Simulation summary

[r²SCAN] LiTaOsSn (space group F-43m): net spin moment = 0.00 μ_B/atom
[r²SCAN] ScMnCo4 (space group F-43m): V/N = 13.0 A^3/atom
[r²SCAN] CsTiTe2 (space group C2/c): formation energy per atom = -1.11 eV/atom
[r2SCAN+U] Rb3MnO4 (space group P21/m): V/N = 19.9 A^3/atom
[HSE06] Cs3AgCl4 (space group C2): calculated lowest direct bandgap = 3.64 eV
[r2SCAN+rVV10] cubic Na3PSe4 (space group I-43m): formation energy per atom = -0.90 eV/atom
[r²SCAN] Li2Mn3O(BO3)2 (space group Cc): formation energy per atom = -2.25 eV/atom
[r²SCAN] LaSbF8 (space group Cccm): formation energy per atom = -3.24 eV/atom
[r²SCAN] SrCrSb (space group P4/nmm): V/N = 27.7 A^3/atom
[r²SCAN] Ti3Co2In3 (space group P-62m): theoretical density = 7.55 g/cc, energy relative to competing phases = 44 meV atom⁻¹, cohesion energy = 4.12 eV/atom, N(EF) = 0.50 per eV per atom
[r²SCAN] MnIr2Al4 (space group Immm): calculated band gap Eg = 0.00 eV
[r2SCAN+rVV10] Tl4HgSeS2 (space group C2/m): V/N = 29.5 A^3/atom
[DD-RSH-CAM with spin-orbit coupling] cubic K2TeBr6 (space group Fm-3m): calculated Eg^dir − Eg (DD-RSH-CAM) = 0.37 eV
[r²SCAN] CsCaBi (space group P4/nmm), temperature: 300, doping: 20: Fermi surface complexity factor at 300 K for an electron concentration of 10²⁰ cm⁻³ = 0.9, ratio of the maximum n-type power factor along the best axis to the worst-axis power factor at the same carrier concentration and 300 K = 1.2, complexity factor Nv*K* at a hole doping level of 10²⁰ cm⁻³ and T = 300 K = 1.3, ratio of the maximum p-type power factor along the best axis to the worst-axis power factor at the same carrier concentration and 300 K = 1.9
[PBE] spinel MgV2O4: formation energy per atom = -2.40 eV/atom
[r2SCAN+U+rVV10] RbCoO2 (space group I-42d): net spin moment = 0.00 μ_B/atom
[r²SCAN] Mg4VO5 (space group R-3m): site magnetic moment (max.) = 2.09 μB, saturation magnetization = 0.00 T, energy gain of the FM state over the most stable alternative spin configuration = -368 meV per magnetic atom
[PBE] YFe2Ge2 (space group I4/mmm): formation energy per atom = -0.48 eV/atom
[r2SCAN+rVV10] Au3NbTe4 (space group P-42m): theoretical density = 8.88 g/cc, energy relative to competing phases = 88 meV atom⁻¹, cohesion energy = 3.69 eV/atom
[r2SCAN+rVV10] Sr2Zn2SnN4 (space group R-3m): theoretical density = 6.46 g/cc, energy relative to competing phases = 20 meV atom⁻¹, cohesion energy = 3.81 eV/atom
[r2SCAN+rVV10] Cs2RbCl3 (space group Immm): calculated lowest direct bandgap = 5.42 eV
[PBEsol+DMFT at 600 K with a fixed double counting] CsCo2AsTe (space group I4mm), double counting: fixed, kelvin: 600: magnetic-ion share of the DMFT DOS at the gap edge where that share is smaller (0 if gapless or if a wide band sets the gap) = 0.0 %
[DD-r2SCANH with spin-orbit coupling] KNa2Zn3Sb3 (space group P-6m2): bandgap difference (lowest direct − fundamental, DD-r2SCANH) = 0.05 eV
[r²SCAN] IrTaO4 (space group Imma): V/N = 11.1 A^3/atom
[r2SCAN+U] KCrF3 (space group P3121): formation energy per atom = -2.87 eV/atom
[HSE06] Mg3Zr2F14 (space group C2/m): calculated lowest direct bandgap = 7.30 eV
[r²SCAN] NaMgCoH4 (space group I4mm): calculated lowest direct bandgap = 1.54 eV
[HSE06] Ag5Cl7 (space group P1): calculated band gap Eg = 0.64 eV
[r2SCAN+U] LiVCl3 (space group P6322): V/N = 20.3 A^3/atom
[HSEsol] BiMg2O2(PO4) (space group Cmcm): net spin moment = 0.00 μ_B/atom
[DD-r2SCANH with spin-orbit coupling] Cs3TaS4 (space group P213): calculated band gap Eg = 5.13 eV
[r²SCAN] Y2Pt2In (space group P4/mbm): V/N = 22.0 A^3/atom